{"formula": "L10 FeNi", "sg": "P4/mmm", "case": "-3% uniaxial strain along [110]", "xc": "PET-OMat-S (machine-learned potential)", "elastic strain energy [meV per atom]": 3.299, "tension-positive uniaxial stress [GPa]": -3.053}
{"formula": "B1 NbC", "case": "+2.4% biaxial strain in the (001) plane", "xc": "MEAM (force field)", "elastic strain energy [meV per atom]": 22.64, "mean in-plane normal stress in the tension-positive convention [GPa]": 12.11}
{"formula": "Pb₆S₃SeTe₂", "sg": "C2/m", "case": "+1.6% uniaxial strain along [100]", "xc": "PET-OMAD-S (machine-learned potential)", "elastic strain energy [meV per atom]": 0.692, "tension-positive uniaxial stress [GPa]": 0.531}
{"formula": "Mg₂TiGeO₆", "sg": "R3", "case": "+1% biaxial strain in the (0001) plane, other dimensions held", "xc": "PBE", "elastic strain energy [meV per atom]": 2.507, "mean in-plane normal stress in the tension-positive convention [GPa]": 4.290}
{"formula": "InGa₅P₅As", "sg": "P3m1", "case": "+2% uniaxial strain along [0001], other dimensions held", "xc": "revPBE", "elastic strain energy [meV per atom]": 3.903, "tension-positive uniaxial stress [GPa]": 2.740}
{"formula": "Fe₆Co₅Ni", "sg": "Pmmm", "case": "+1.6% uniaxial strain along [010], other dimensions held", "xc": "EAM (force field)", "elastic strain energy [meV per atom]": 1.865, "tension-positive uniaxial stress [GPa]": 3.250}
{"formula": "Ga2TeSe", "case": "sheet, +0.5% biaxial strain in its plane", "xc": "PET-OMat-S (machine-learned potential)", "elastic strain energy [meV per atom]": 0.413, "average in-plane stress (tensile positive) [N/m]": 0.381}
{"formula": "Mg₂ZnO₃", "sg": "P3m1", "case": "-2.4% biaxial strain in the (0001) plane, other dimensions held", "xc": "PET-OMat-S (machine-learned potential)", "elastic strain energy [meV per atom]": 12.95, "mean in-plane normal stress in the tension-positive convention [GPa]": -7.500}
{"formula": "Sn3Ge5S4Se4", "case": "sheet, +2% biaxial strain in its plane", "xc": "PET-MAD-S 1.6 (machine-learned potential)", "remark": "doubtful: it relaxed to a cell whose proportions differ from the given one's by over 8%", "elastic strain energy [meV per atom]": 4.378, "average in-plane stress (tensile positive) [N/m]": 1.502}
{"formula": "rhombohedral WS₂", "case": "+1.2% shear strain between [1-100] and [0001]", "xc": "GFN1-xTB (tight binding)", "elastic strain energy [meV per atom]": 0.115, "shear stress [GPa]": 0.187}
{"formula": "orthorhombic NiGe", "sg": "Pnma", "case": "+2.25% shear strain between [001] and [010]", "xc": "PBE", "elastic strain energy [meV per atom]": 1.600, "shear stress [GPa]": 1.618}
{"formula": "MnFe₂CoNi₈", "sg": "Pmm2", "case": "-2.4% uniaxial strain along [010]", "xc": "MEAM (force field)", "elastic strain energy [meV per atom]": 3.512, "tension-positive uniaxial stress [GPa]": -4.118}
{"formula": "ordered InP₀.₂As₀.₈", "sg": "Cm", "case": "-1.5% biaxial strain in the (001) plane", "xc": "AM05", "elastic strain energy [meV per atom]": 3.614, "mean in-plane normal stress in the tension-positive convention [GPa]": -1.454}
{"formula": "KLiTa2O6", "sg": "R3", "case": "+0.75% biaxial strain in the (0001) plane", "xc": "r²SCAN", "elastic strain energy [meV per atom]": 0.702, "mean in-plane normal stress in the tension-positive convention [GPa]": 1.278}
{"formula": "FeCoPtNi", "sg": "Pmmm", "case": "+2% biaxial strain in the (001) plane, other dimensions held", "xc": "PET-OMat-S (machine-learned potential)", "elastic strain energy [meV per atom]": 12.52, "mean in-plane normal stress in the tension-positive convention [GPa]": 7.688}
{"formula": "ordered AlP₀.₅Sb₀.₅", "sg": "P4̄m2", "case": "+2.4% shear strain between [110] and [001]", "xc": "PBEsol", "elastic strain energy [meV per atom]": 1.966, "shear stress [GPa]": 1.072}